{"compound": "K5AuP2", "space_group": "P63/mmc", "system": "Sr on K's site, site 4f at 1/3 2/3 0.05", "method": "HSE06", "(0/+1) defect level above the top of the valence band [eV]": 1.19, "(0/+1) defect level below the bottom of the conduction band [eV]": 0.04}
{"compound": "β-thorium(IV) chloride", "system": "chlorine monovacancy", "method": "DD-RSH-CAM", "remark": "further charges may be stable", "(0/+1) defect level above the top of the valence band [eV]": 5.72, "(0/+1) defect level below the bottom of the conduction band [eV]": 1.05}